Simulation summary

crystal	case	functional	remark	result
pristine (10-10) facet of β-phase Si3N4	surface Si atom (bonded to 3 N; 0.1 Å below the adsorbate-free surface's top heavy atom; one of 2 alike) beside reacted WF6 (split into F4W (on N) and 2 × F (on Si)), surface concentration Γ = 0.76 nm⁻²	r2SCAN+rVV10	other products may be lower	d_min(Si–N) 1.63 Å; longest Si-N bond distance 1.67 Å
clean InP(110) slab	Si atom (bonded to 2 N and 2 C) of intact adsorbed SiMe2(NMe2)2, surface concentration Γ = 0.68 nm⁻²	r2SCAN+rVV10	-	d_min(Si–N) 1.70 Å; longest Si-N bond distance 1.83 Å; d_min(Si–C) 1.86 Å; longest Si-C bond distance 1.87 Å; height h above the top non-H atom of the adsorbate-free slab 3.3 Å